DFT results

gaseous IrMe(CO)4, name: tetracarbonyl(methyl)iridium by ωB97M-V//ωB97X-D3(BJ) -> Ir 5d share of the orbital emptied by vertical ionization 49 %, C 2p share of the orbital emptied by vertical ionization 19 %, O 2p share of the orbital emptied by vertical ionization 15 %, C 2s share of the orbital emptied by vertical ionization 12 %, share of the orbital emptied by vertical ionization that lies outside the free atoms' occupied shells 5 %, root-mean-square radius of the orbital emptied by vertical ionization 1.8 Å
gaseous IrCp(NMe3), name: (cyclopentadienyl)(trimethylamine)iridium by ωB97M-V//ωB97X-D3(BJ) -> Ir 5d share of the orbital emptied by vertical ionization 38 %, C 2p share of the orbital emptied by vertical ionization 29 %, Ir 6s share of the orbital emptied by vertical ionization 25 %, share of the orbital emptied by vertical ionization that lies outside the free atoms' occupied shells 6 %, root-mean-square radius of the orbital emptied by vertical ionization 1.9 Å